{"formula": "lithium antimonate", "sg": "Pnna", "case": "element: Li, temperature: 800, vacancies: 2", "xc": "PET-MAD, by classical dynamics", "remark": "perhaps an upper limit", "log10 of the Li tracer diffusion coefficient (or its upper bound) at 800 K with 2% Li vacancies, from MD with a universal interatomic potential [cm²/s]": -6.57}